Computed values

monoclinic hafnium(IV) oxide (space group P2₁/c), Os-on-Hf substitution (OsHf), charge +2, spin 1, about C1 symmetry, nucleus: Hf with 7 O at 2.02 to 2.23 Å, 3.44 Å from the atom with the most spin by r²SCAN on HSE06 geometries (remark: hardly checked against measurements for such a metal; the isotropic part lacks core polarization) -> Hf-177 isotropic HFCC 8.30 MHz, ¹⁷⁷Hf anisotropic hyperfine parameter b (A∥ = a + 2b) 0.87 MHz